Ba2LuInO5 in Cm by SevenNet-l3i5+D3(BJ) (machine-learned potential) -> isotropic aggregate V_S 2.347 km/s, Debye temperature Θ_D from the average sound velocity 299.5 K
TaIr in Pmma by LAK -> theoretical energy band gap 0.00 eV
Hf2MoPt in P4/mmm, V_Pt (q = 0), supercell of 32 atoms by r2SCAN meta-GGA -> mean radial shift ⟨Δr⟩ of the defect's first neighbours (negative if inward) -0.021 Å, maximum host-atom displacement Δr_max 0.031 Å
Ti4Ta3NbC8 in C2/m by r2SCAN meta-GGA -> lattice parameter a 20.36 Å, lattice parameter b 3.115 Å, c lattice constant 5.399 Å, cell angle beta (conventional cell) 95.05 degrees
SnGeTe3(010) surface in Ima2, 12.6-Å-thick slab by DFT-LDA -> specific surface energy 0.26 J/m²
Y2NiAs2(11-20) surface in P6_3/mmc, 8.1-Å-thick slab by r2SCAN+rVV10 -> ionization potential 3.81 eV
Na9TaV2Te12 in P3m1 by PET-MAD-S 1.6 (machine-learned potential) (remark: doubtful: the cell and its end members may not have kept one structure) -> Na3VTe4–Na3TaTe4 mixing energy (I-43m endmembers as reference) 0.424 meV per atom
KNaCu2Te2 in P-3m1 by MACE-MPA-0 (machine-learned potential) -> heat of formation -0.56 eV per atom
CdSnAsSb(11-20) surface in R3m, 6.7-Å-thick slab by r2SCAN meta-GGA -> density of states N(E) averaged over approximately E_F ± 0.2 eV 0.278 states/eV per atom
Ti2Nb2CN3 in C2/m by DFT (PBEsol) -> density of states N(E) averaged over approximately E_F ± 0.2 eV 0.362 states/eV per atom, polycrystalline shear modulus in the Voigt-Reuss-Hill approximation 180.2 GPa, Young's modulus E in the Hill approximation 449.6 GPa, Poisson's ratio (Voigt–Reuss–Hill average) 0.247, isotropic aggregate V_P 8.817 km/s, isotropic aggregate V_S 5.109 km/s
CdZn2O3(100) surface in I-4m2, 8.3-Å-thick slab by r2SCAN meta-GGA -> specific surface energy 1.04 J/m²
BaSr2Zr2PbO9 in P3m1 by mBEEF -> heat of formation -3.02 eV per atom
CoNiCu6 in R3m, (11-20) surface, 3.7 Å film by DFT (PBEsol) -> average nearest-neighbor distance ⟨d_NN⟩ 2.391 Å, film thickness t from the outermost nuclear positions 2.419 Å, shortest interatomic distance d_min 2.148 Å
D019 MoCo3 in P6_3/mmc by r2SCAN meta-GGA -> theoretical energy band gap 0.00 eV
Ba2SrRuO6 in I4/m, P_O (6-fold site), 1/24 substitution by HSE06 hybrid DFT (remark: not the ground state) -> density of states N(E) averaged over approximately E_F ± 0.4 eV 0.024 states/eV per atom, spin polarization ratio near the Fermi energy 76.91 %, total spin magnetic moment of the cell 7 μ_B, largest single-site spin moment (m_max) 1.690 μ_B
Hf2Ti3Ge4(010) surface in P2_1/c, 10.3-Å-thick slab by r2SCAN+SOC -> electron work function 3.42 eV